Within DFT-r2SCAN, SrLa4Pt4 [I4/m] is found to have a volumetric mass density of 8.53 g/cm^3, a cohesive energy per atom of 5.57 eV per atom and a density of states at the Fermi level of 0.65 per eV per atom.

Within DFT-r2SCAN, mu-Nb6Fe7 is found to have a volumetric mass density of 8.37 g/cm^3, a ΔE vs. competing phases of -6 meV atom⁻¹, a cohesive energy per atom of 5.51 eV per atom and a density of states at the Fermi level of 0.80 per eV per atom.

Within r²SCAN+rVV10, Ba2AgScO4 [P4/mmm] is found to have a volumetric mass density of 5.79 g/cm^3, a ΔE vs. competing phases of -1 meV atom⁻¹ and a cohesive energy per atom of 5.67 eV per atom.

Within r²SCAN+rVV10, CuAlSnSe4 [I-4] is found to have a volumetric mass density of 5.07 g/cm^3, a ΔE vs. competing phases of 11 meV atom⁻¹ and a cohesive energy per atom of 3.76 eV per atom.

Within r²SCAN+rVV10, rhombohedral bismuth(III) telluride [R-3m] is found to have a volumetric mass density of 7.59 g/cm^3, a ΔE vs. competing phases of -64 meV atom⁻¹ and a cohesive energy per atom of 2.79 eV per atom. When it is measured, the density is 7.8587 g/cm³ (slightly Bi-rich) and the cohesive energy is 2.34 eV per atom (heats of formation).

Within r²SCAN+rVV10, HoFeI [R-3m] is found to have a volumetric mass density of 7.41 g/cm^3, a ΔE vs. competing phases of 76 meV atom⁻¹ and a density of states at the Fermi level of 0.35 per eV per atom.

Within DFT-r2SCAN, BaZn2O3 [Cmcm] is found to have a volumetric mass density of 6.54 g/cm^3, a ΔE vs. competing phases of 47 meV atom⁻¹ and a cohesive energy per atom of 4.24 eV per atom.

HfPtZn2 [Fm-3m] was studied in DFT-r2SCAN, where its volumetric mass density equals 13.69 g/cm^3, its cohesive energy per atom equals 4.28 eV per atom and its density of states at the Fermi level equals 0.308 per eV per atom.

Within DFT-r2SCAN, AgTa2Te4 [C2/m] is found to have a volumetric mass density of 9.05 g/cm^3, a ΔE vs. competing phases of 46 meV atom⁻¹, a cohesive energy per atom of 4.30 eV per atom and a density of states at the Fermi level of 0.42 per eV per atom.

Within DFT-r2SCAN, CsTaWO6 [Ima2] is found to have a volumetric mass density of 7.00 g/cm^3, a ΔE vs. competing phases of -42 meV atom⁻¹ and a cohesive energy per atom of 6.47 eV per atom.

Within r²SCAN+rVV10, Hf2O [P-31m] is found to have a volumetric mass density of 13.66 g/cm^3, a ΔE vs. competing phases of 19 meV atom⁻¹, a cohesive energy per atom of 7.36 eV per atom and a density of states at the Fermi level of 0.23 per eV per atom.

Cu6CdGeS8 [F-43m] was studied in DFT-HSE06, where its volumetric mass density equals 4.54 g/cm^3 and its ΔE vs. competing phases equals 123 meV atom⁻¹.

Sc2MgHf [P4/mmm] was studied in DFT-r2SCAN, where its volumetric mass density equals 5.20 g/cm^3, its ΔE vs. competing phases equals 7 meV atom⁻¹, its cohesive energy per atom equals 4.06 eV per atom and its density of states at the Fermi level equals 0.87 per eV per atom.

Zr2Be2In [P-3m1] was studied in DFT-r2SCAN, where its volumetric mass density equals 5.74 g/cm^3, its ΔE vs. competing phases equals 558 meV atom⁻¹, its cohesive energy per atom equals 4.08 eV per atom and its density of states at the Fermi level equals 0.69 per eV per atom.

Within DFT-PBEsol, Sc5Pd3 [P63/mcm] is found to have a volumetric mass density of 5.92 g/cm^3, a ΔE vs. competing phases of 31 meV atom⁻¹ and a density of states at the Fermi level of 0.90 per eV per atom.

KAu2Zn2 [I4/mmm] was studied in r²SCAN+rVV10, where its volumetric mass density equals 8.74 g/cm^3, its cohesive energy per atom equals 2.59 eV per atom and its density of states at the Fermi level equals 0.347 per eV per atom.